Calculated properties

Q: What does hybrid DFT (HSE06) give for CrIr3 (space group Pm-3m) (+1.5% biaxial strain in the (110) plane) (remark: doubtful)?
A: The calculated band gap is 0.00 eV.

Q: What does hybrid DFT (HSE06) give for TiMoGe₂ (space group Imm2)?
A: The calculated band gap is 0.00 eV.

Task: estimate the HISS+SOC result for LaInSiSn (space group Pmmm).
Answer: calculated band gap 0.00 eV

Task: estimate the HSE12 result for MgTe (space group R-3m).
Answer: calculated band gap 3.04 eV
As measured, MgTe (zincblende, F-43m) has a band gap of 3.4 eV (direct, low temperature).

Q: What does r2SCAN+D3(BJ) give for Ca2Al2Se5 (space group P-3m1)?
A: The calculated band gap is 1.39 eV.

Q: What does HSE06+D3(BJ) give for SrBi₂O₄ (space group C2/m) (-2% uniaxial strain parallel to [001])?
A: The calculated band gap is 3.69 eV.

Task: estimate the PBEsol+SOC result for Ni₄PdPt₃ (space group I4/mmm).
Answer: calculated band gap 0.00 eV

Task: estimate the hybrid DFT (HSE06) result for BaAuSi₂Ge (space group I4mm).
Answer: calculated band gap 0.00 eV

Q: What does vdW-DF3-opt1 give for Au2TeS (space group Cmc21)?
A: The calculated band gap is 0.00 eV.

Q: What does hybrid DFT (HSE06) give for Ca3Ga2O6 (space group I4/mmm) (at 6 GPa)?
A: The calculated band gap is 3.54 eV.

Q: What does HISS give for SrGeF (space group R3̄m)?
A: The calculated band gap is 1.41 eV.

Q: What does optB88-vdW+SOC give for CoMoN₂ (space group P6₃/mmc) (constrained to the CdMoN₂ lattice)?
A: The calculated band gap is 0.00 eV.

Task: estimate the HSEsol result for Al₅Sb₃As₂ (space group Cm).
Answer: calculated band gap 1.61 eV

Task: estimate the hybrid DFT (HSE06) result for Cr₅FeIr₂N₂ (space group I4/mmm).
Answer: calculated band gap 0.00 eV

Q: What does TM give for NbCoPdSi₂ (space group I4̄m2)?
A: The calculated band gap is 0.00 eV.

Task: estimate the DFT (r2SCAN) result for AgPdCuSn (space group I4̄m2).
Answer: calculated band gap 0.00 eV